{"compound": "Pt2Ag3(10-11) surface", "space_group": "R-3m", "system": "thickness t = 9.6 Å", "method": "PBEsol", "vacuum work function [eV]": 4.91}
{"compound": "ScInGaN3", "space_group": "C2/m", "system": "substitutional Sn on the Ga site (site 1 of 2), 1-in-4 replacement", "method": "HSE06", "remark": "doubtful: it includes the strain energy of another functional's geometry", "substitution energy [eV]": 2.31}
{"compound": "Cd5SSe4", "space_group": "Immm", "system": "(100) surface, 5.9 Å film", "method": "r2SCAN", "mean nearest-neighbour (NN) spacing [Å]": 2.750, "slab thickness d between the centres of the outermost atoms [Å]": 4.011, "closest atom–atom distance [Å]": 2.646}
{"compound": "Mg2Ge3O8", "space_group": "P63mc", "method": "rigid-ion Morse (force field)", "single-crystal elastic constant C44 [GPa]": 36.39, "isotropic Poisson ratio (VRH)": 0.323}